- MgGeTi2O6 (space group R3), neutral Ge vacancy, 40-atom cell, from the pure elements: DFT-PBE formation energy -0.6 eV
- ordered Mg0.75Zn0.25O (space group C2/m, no. 12), V_Mg^{×} defect (site 1 of 2), 32 atoms/cell: PBE+D3 total spin magnetic moment of the cell 1.991 μ_B, highest spin moment of any atom 0.244 μ_B